{"compound": "InHg2AgTe3Se", "space_group": "No. 8", "method": "DFT-PBEsol", "calculated E_gap [eV]": 0.00}
{"compound": "half-Heusler HfPtGe", "space_group": "F-43m", "system": "at 15 GPa", "method": "DFT-PBEsol", "remark": "without LO-TO splitting", "top zone-centre optical mode [1/cm]": 211}
{"compound": "stannite-type CdCu2GeTe4", "method": "PET-OMat-S+D3(BJ) (machine-learned potential)", "cell volume per atom [Å³/atom]": 28.2}
{"compound": "WV2Si2", "space_group": "No. 127", "method": "rSCAN", "electronic DOS in a window of about ±0.2 eV centered on the Fermi energy [states/eV per atom]": 0.704}
{"compound": "CoIrSrB2", "space_group": "No. 119", "method": "DFT-r2SCAN", "electronic DOS in a window of about ±0.2 eV centered on the Fermi energy [states/eV per atom]": 0.198}
{"compound": "TaSr2O4", "space_group": "No. 139", "system": "at 2 GPa", "method": "TM", "electronic DOS in a window of about ±0.2 eV centered on the Fermi energy [states/eV per atom]": 0.365}
{"compound": "PtIr3Ti4Ge4", "space_group": "No. 215", "method": "DFT-r2SCAN", "bulk modulus [GPa]": 174}
{"compound": "Zn3Pb2S3Se2", "space_group": "No. 160", "system": "lattice parameters set to Hg2Zn3S3Se2 values", "method": "DFT-HSE06", "calculated direct band gap [eV]": 1.506}